DFT results

Crystal; Space group; Case; Theory; Remark; VBM depth below vacuum [eV]
Rb3KLi2Fe2F12; P4/nmm, No. 129; (102) facet; r²SCAN; -; 5.57
NbSb3O7; P-1; (110) surface; r²SCAN; -; 5.56
K2BaS2; P-3m1, No. 164; (0001) facet; r²SCAN; -; 2.70
MgGeTeO6; P42nm, No. 102; (100) facet; r²SCAN; -; 8.24
SnGeSe2; P21/c; (010) surface; r2SCAN+rVV10; -; 4.82
TlInS2; R-3m, No. 166; (0001) facet; r²SCAN; -; 4.49
TlTmTe2; R-3m, No. 166; (0001) facet; r2SCAN+rVV10; 4f levels left out; 3.79
HgNiO3; R-3, No. 148; (0001) facet, spin polarization neglected; r2SCAN+U; -; 6.10
NaNO2; Imm2, No. 44; (110) facet; r2SCAN+rVV10; -; 5.90
InSbS3; Pnma, No. 62; (001) facet; r²SCAN; -; 6.18
cubic Ca2Si; -; (111) facet; r²SCAN; -; 2.88
MgAl4Te7; C2, No. 5; (101) facet; r²SCAN; -; 5.85